Calculated properties

ZrNiCuSi2 (I-4m2), +2.4% uniaxial strain along [100] by DFT-LDA => V/N 13 Å3/atom
CuAgSb (#216), -4.5% biaxial strain parallel to (001), zero out-of-plane strain by LDA+SOC => N(E) within ~0.2 eV of E_F 0.315 states/eV per atom, average Fermi velocity 10.11 10⁵ m/s
Mg4CsAs3 (#123) by mBJ => effective mass of electrons 0.39 m0
PdRaBaO3 (#15) by r2SCAN+rVV10 => V/N 18 Å3/atom